Computed values

Ag2BiK2Na2Sb in #6 by BEEF-vdW -> harmonic average of the effective mass of holes over crystal directions 0.695 m0, energy relative to the composition-weighted average of Na4Ag2SbBi and K4Ag2SbBi in their Amm2 forms 29.89 meV per atom
RaPo3 in P4/mbm by BEEF-vdW (remark: doubtful) -> harmonic average of the effective mass of holes over crystal directions 0.371 m0